DFT results

As3Ga2In5Sb4 (R3m) by GGA-PBEsol => shear modulus (Hill average) 23.51 GPa, Young's modulus (Hill average) 60.79 GPa, elastic constant C11 82.24 GPa, elastic constant C12 33.34 GPa, elastic constant C13 28.65 GPa, elastic constant C33 94.63 GPa